LaYGa2S6 (P4/mmm) by GGA-PBEsol -> density of electronic states g(E) within roughly 0.2 eV on either side of the Fermi level 0.229 states/eV per atom
wurtzite GeC (P6_3mc), initialized in the wurtzite phase by PET-MAD-S 1.6+D3(BJ) (machine-learned potential) -> mean atomic volume 12 Å³/atom
Co2Al13Cd (Amm2), +0.5% equibiaxial strain in (001) by GGA-PBE -> mean atomic volume 17 Å³/atom
Mo2Re2ZnAl (Cm), +2.4% biaxial strain in the (100) plane by revPBE -> calculated energy band gap 0.0 eV